DFT results

compound, symmetry, case, functional, remark, result
LuRuGe, "Pnma, No. 62", "r2SCAN structure, axes b < a < c", r2SCAN with spin–orbit coupling, -, areal ballistic conductance for transport normal to the (001) plane 0.469 ×10¹⁵ S/m²; areal ballistic conductance for transport normal to the (100) plane 0.320 ×10¹⁵ S/m²; areal ballistic conductance for transport normal to the (010) plane 0.624 ×10¹⁵ S/m²; areal ballistic conductance for transport normal to the (110) plane 0.557 ×10¹⁵ S/m²; areal ballistic conductance for transport normal to the (101) plane 0.414 ×10¹⁵ S/m²; areal ballistic conductance for transport normal to the (011) plane 0.602 ×10¹⁵ S/m²
ZrCu4Ag, F-43m, r2SCAN structure, LAK, -, areal ballistic conductance for transport normal to the (001) plane 0.604 ×10¹⁵ S/m²; areal ballistic conductance for transport normal to the (110) plane 0.645 ×10¹⁵ S/m²; areal ballistic conductance for transport normal to the (111) plane 0.630 ×10¹⁵ S/m²
LaNiZn, "P6̄2m, No. 189", r2SCAN structure, DFT (r2SCAN), -, areal ballistic conductance for transport normal to the (0001) plane 0.609 ×10¹⁵ S/m²; areal ballistic conductance for transport normal to the (101̄0) plane 0.407 ×10¹⁵ S/m²; areal ballistic conductance for transport normal to the (112̄0) plane 0.408 ×10¹⁵ S/m²; areal ballistic conductance for transport normal to the (101̄1) plane 0.587 ×10¹⁵ S/m²
PtSbS, P213, r2SCAN structure, hybrid DFT (HSE06), -, areal ballistic conductance for transport normal to the (001) plane 0.244 ×10¹⁵ S/m²; areal ballistic conductance for transport normal to the (110) plane 0.238 ×10¹⁵ S/m²; areal ballistic conductance for transport normal to the (111) plane 0.238 ×10¹⁵ S/m²
Zr₃NiO, "Cmcm, No. 63", "r2SCAN structure, axes a < c < b", hybrid DFT (HSE06), -, areal ballistic conductance for transport normal to the (111) plane 0.464 ×10¹⁵ S/m²
YB₄, "P4/mbm, No. 127", r2SCAN structure, hybrid DFT (HSE06), -, areal ballistic conductance for transport normal to the (001) plane 0.314 ×10¹⁵ S/m²; areal ballistic conductance for transport normal to the (100) plane 0.196 ×10¹⁵ S/m²; areal ballistic conductance for transport normal to the (110) plane 0.191 ×10¹⁵ S/m²; areal ballistic conductance for transport normal to the (101) plane 0.285 ×10¹⁵ S/m²; areal ballistic conductance for transport normal to the (111) plane 0.266 ×10¹⁵ S/m²
Mg₃Pt₂Al, "Fd3̄m, No. 227", r2SCAN structure, DFT (PBEsol), -, areal ballistic conductance for transport normal to the (001) plane 0.403 ×10¹⁵ S/m²; areal ballistic conductance for transport normal to the (110) plane 0.420 ×10¹⁵ S/m²; areal ballistic conductance for transport normal to the (111) plane 0.407 ×10¹⁵ S/m²
MnP-type PdGe, Pnma, "r2SCAN structure, axes b < a < c", LAK, -, areal ballistic conductance for transport normal to the (001) plane 0.407 ×10¹⁵ S/m²; areal ballistic conductance for transport normal to the (100) plane 0.539 ×10¹⁵ S/m²; areal ballistic conductance for transport normal to the (010) plane 0.487 ×10¹⁵ S/m²; areal ballistic conductance for transport normal to the (110) plane 0.523 ×10¹⁵ S/m²; areal ballistic conductance for transport normal to the (101) plane 0.519 ×10¹⁵ S/m²; areal ballistic conductance for transport normal to the (011) plane 0.481 ×10¹⁵ S/m²
SrNi₂Ge₂, "I4/mmm, No. 139", r2SCAN structure, DFT (PBEsol), -, areal ballistic conductance for transport normal to the (001) plane 0.554 ×10¹⁵ S/m²; areal ballistic conductance for transport normal to the (100) plane 0.781 ×10¹⁵ S/m²; areal ballistic conductance for transport normal to the (110) plane 0.749 ×10¹⁵ S/m²; areal ballistic conductance for transport normal to the (101) plane 0.787 ×10¹⁵ S/m²; areal ballistic conductance for transport normal to the (111) plane 0.756 ×10¹⁵ S/m²
Hf₂SnC MAX phase, -, r2SCAN structure, DFT (r2SCAN), -, areal ballistic conductance for transport normal to the (0001) plane 0.379 ×10¹⁵ S/m²; areal ballistic conductance for transport normal to the (101̄0) plane 0.580 ×10¹⁵ S/m²; areal ballistic conductance for transport normal to the (112̄0) plane 0.586 ×10¹⁵ S/m²; areal ballistic conductance for transport normal to the (101̄1) plane 0.582 ×10¹⁵ S/m²
B2 AuZn, "Pm3̄m, No. 221", r2SCAN structure, DFT (PBEsol), the lattice has imaginary phonons at 295 K in one or more functionals, areal ballistic conductance for transport normal to the (001) plane 0.919 ×10¹⁵ S/m²; areal ballistic conductance for transport normal to the (110) plane 0.897 ×10¹⁵ S/m²; areal ballistic conductance for transport normal to the (111) plane 0.933 ×10¹⁵ S/m²
SrCu4As2, R-3m, r2SCAN structure, hybrid DFT (HSE06), -, areal ballistic conductance for transport normal to the (0001) plane 0.139 ×10¹⁵ S/m²; areal ballistic conductance for transport normal to the (101̄0) plane 0.168 ×10¹⁵ S/m²; areal ballistic conductance for transport normal to the (112̄0) plane 0.167 ×10¹⁵ S/m²; areal ballistic conductance for transport normal to the (101̄1) plane 0.171 ×10¹⁵ S/m²
Li₄La₃Ge₄, "Immm, No. 71", "r2SCAN structure, axes a < b < c", hybrid DFT (HSE06), -, areal ballistic conductance for transport normal to the (111) plane 0.244 ×10¹⁵ S/m²
ScGe₂, "Cmcm, No. 63", -, TASK, not checked against measurements, "areal ballistic conductance for transport normal to the (111) plane 0.622 ×10¹⁵ S/m²; mean ballistic G/A, averaged over all planes 0.583 ×10¹⁵ S/m²"
Ru₅Si₃, "Pbam, No. 55", "r2SCAN structure, axes c < a < b", LAK, -, areal ballistic conductance for transport normal to the (001) plane 0.604 ×10¹⁵ S/m²; areal ballistic conductance for transport normal to the (100) plane 0.390 ×10¹⁵ S/m²; areal ballistic conductance for transport normal to the (010) plane 0.354 ×10¹⁵ S/m²; areal ballistic conductance for transport normal to the (110) plane 0.379 ×10¹⁵ S/m²; areal ballistic conductance for transport normal to the (101) plane 0.559 ×10¹⁵ S/m²; areal ballistic conductance for transport normal to the (011) plane 0.582 ×10¹⁵ S/m²
YMgZn, "P6̄2m, No. 189", r2SCAN structure, DFT (PBEsol), -, areal ballistic conductance for transport normal to the (0001) plane 0.628 ×10¹⁵ S/m²; areal ballistic conductance for transport normal to the (101̄0) plane 0.295 ×10¹⁵ S/m²; areal ballistic conductance for transport normal to the (112̄0) plane 0.297 ×10¹⁵ S/m²; areal ballistic conductance for transport normal to the (101̄1) plane 0.576 ×10¹⁵ S/m²
Nb₄CoSi, "P4/mcc, No. 124", r2SCAN structure, hybrid DFT (HSE06), -, areal ballistic conductance for transport normal to the (001) plane 0.467 ×10¹⁵ S/m²; areal ballistic conductance for transport normal to the (100) plane 0.403 ×10¹⁵ S/m²; areal ballistic conductance for transport normal to the (110) plane 0.411 ×10¹⁵ S/m²; areal ballistic conductance for transport normal to the (101) plane 0.449 ×10¹⁵ S/m²; areal ballistic conductance for transport normal to the (111) plane 0.443 ×10¹⁵ S/m²
half-Heusler MgCuSn, -, -, RPBE, not checked against measurements, "areal ballistic conductance for transport normal to the (001) plane 0.671 ×10¹⁵ S/m²; areal ballistic conductance for transport normal to the (110) plane 0.654 ×10¹⁵ S/m²; areal ballistic conductance for transport normal to the (111) plane 0.677 ×10¹⁵ S/m²; mean ballistic G/A, averaged over all planes 0.667 ×10¹⁵ S/m²"
Lu₂Zn₁₇, "R3̄m, No. 166", r2SCAN structure, hybrid DFT (HSE06), -, areal ballistic conductance for transport normal to the (0001) plane 0.388 ×10¹⁵ S/m²; areal ballistic conductance for transport normal to the (101̄0) plane 0.380 ×10¹⁵ S/m²; areal ballistic conductance for transport normal to the (112̄0) plane 0.376 ×10¹⁵ S/m²; areal ballistic conductance for transport normal to the (101̄1) plane 0.386 ×10¹⁵ S/m²
B19 AuCd, -, -, TASK, not checked against measurements, "areal ballistic conductance for transport normal to the (111) plane 0.797 ×10¹⁵ S/m²; mean ballistic G/A, averaged over all planes 0.807 ×10¹⁵ S/m²"
fluorite-type PtSn₂, -, r2SCAN structure, LAK, -, areal ballistic conductance for transport normal to the (001) plane 0.444 ×10¹⁵ S/m²; areal ballistic conductance for transport normal to the (110) plane 0.466 ×10¹⁵ S/m²; areal ballistic conductance for transport normal to the (111) plane 0.491 ×10¹⁵ S/m²
L12 NbRh₃, -, r2SCAN structure, DFT (PBEsol), -, areal ballistic conductance for transport normal to the (001) plane 0.822 ×10¹⁵ S/m²; areal ballistic conductance for transport normal to the (110) plane 0.793 ×10¹⁵ S/m²; areal ballistic conductance for transport normal to the (111) plane 0.801 ×10¹⁵ S/m²
W, -, -, r2SCAN with spin–orbit coupling, not checked against measurements, "areal ballistic conductance for transport normal to the (001) plane 0.763 ×10¹⁵ S/m²; areal ballistic conductance for transport normal to the (110) plane 0.694 ×10¹⁵ S/m²; areal ballistic conductance for transport normal to the (111) plane 0.733 ×10¹⁵ S/m²; mean ballistic G/A, averaged over all planes 0.731 ×10¹⁵ S/m²"
ZrSi2-type HfSi₂, -, "r2SCAN structure, axes c < a < b", DFT (PBEsol), -, areal ballistic conductance for transport normal to the (001) plane 0.419 ×10¹⁵ S/m²; areal ballistic conductance for transport normal to the (100) plane 0.370 ×10¹⁵ S/m²; areal ballistic conductance for transport normal to the (010) plane 0.236 ×10¹⁵ S/m²; areal ballistic conductance for transport normal to the (110) plane 0.365 ×10¹⁵ S/m²; areal ballistic conductance for transport normal to the (101) plane 0.389 ×10¹⁵ S/m²; areal ballistic conductance for transport normal to the (011) plane 0.412 ×10¹⁵ S/m²
Ba₃Pb₅, "Cmcm, No. 63", "r2SCAN structure, axes b < a < c", hybrid DFT (HSE06), -, areal ballistic conductance for transport normal to the (111) plane 0.197 ×10¹⁵ S/m²
W2NiB2, Immm, "r2SCAN structure, axes a < b < c", r2SCAN with spin–orbit coupling, -, areal ballistic conductance for transport normal to the (111) plane 0.264 ×10¹⁵ S/m²
CuBi, "Pmma, No. 51", "r2SCAN structure, axes b < a < c", r2SCAN with spin–orbit coupling, "without dispersion, so weakly bound layers or chains may lie too far apart", areal ballistic conductance for transport normal to the (001) plane 0.0742 ×10¹⁵ S/m²; areal ballistic conductance for transport normal to the (100) plane 0.343 ×10¹⁵ S/m²; areal ballistic conductance for transport normal to the (010) plane 0.348 ×10¹⁵ S/m²; areal ballistic conductance for transport normal to the (110) plane 0.361 ×10¹⁵ S/m²; areal ballistic conductance for transport normal to the (101) plane 0.297 ×10¹⁵ S/m²; areal ballistic conductance for transport normal to the (011) plane 0.311 ×10¹⁵ S/m²
LaPd₂Ga, "Pnma, No. 62", "r2SCAN structure, axes c < b < a", hybrid DFT (HSE06), -, areal ballistic conductance for transport normal to the (001) plane 0.277 ×10¹⁵ S/m²; areal ballistic conductance for transport normal to the (100) plane 0.282 ×10¹⁵ S/m²; areal ballistic conductance for transport normal to the (010) plane 0.348 ×10¹⁵ S/m²; areal ballistic conductance for transport normal to the (110) plane 0.327 ×10¹⁵ S/m²; areal ballistic conductance for transport normal to the (101) plane 0.283 ×10¹⁵ S/m²; areal ballistic conductance for transport normal to the (011) plane 0.314 ×10¹⁵ S/m²
BaIn, "Cmcm, No. 63", "r2SCAN structure, axes c < a < b", hybrid DFT (HSE06), -, areal ballistic conductance for transport normal to the (111) plane 0.127 ×10¹⁵ S/m²
Zr3Cu4Ge2, P-62m, r2SCAN structure, DFT (PBEsol), -, areal ballistic conductance for transport normal to the (0001) plane 0.200 ×10¹⁵ S/m²; areal ballistic conductance for transport normal to the (101̄0) plane 0.215 ×10¹⁵ S/m²; areal ballistic conductance for transport normal to the (112̄0) plane 0.214 ×10¹⁵ S/m²; areal ballistic conductance for transport normal to the (101̄1) plane 0.219 ×10¹⁵ S/m²
6H-CaAlSi, "P6₃/mmc, No. 194", r2SCAN structure, hybrid DFT (HSE06), -, areal ballistic conductance for transport normal to the (0001) plane 0.168 ×10¹⁵ S/m²; areal ballistic conductance for transport normal to the (101̄0) plane 0.372 ×10¹⁵ S/m²; areal ballistic conductance for transport normal to the (112̄0) plane 0.370 ×10¹⁵ S/m²; areal ballistic conductance for transport normal to the (101̄1) plane 0.370 ×10¹⁵ S/m²
CrB-type YSi, Cmcm, -, DFT (PBEsol), not checked against measurements, "areal ballistic conductance for transport normal to the (111) plane 0.538 ×10¹⁵ S/m²; mean ballistic G/A, averaged over all planes 0.441 ×10¹⁵ S/m²"